DFT results

Task: estimate the r²SCAN+rVV10 result for one O₂ molecule on free-standing graphene with an N_4V_2 defect (a divacancy whose 4 rim atoms are N) (at the bottom of the physisorption potential well) (remark: the molecule can also react with the sheet).
Answer: distance of its centre of mass from the sheet's mid-plane 2.67 Å, lateral distance of its centre of mass from the defect's centre 0.18 Å, acute angle between the molecule's axis and the sheet's normal 83 degrees, Bader charge of the molecule -0.02 e, shortest distance from the molecule's O to the sheet's N 3.06 Å and shortest distance from the molecule's O to the sheet's C 3.25 Å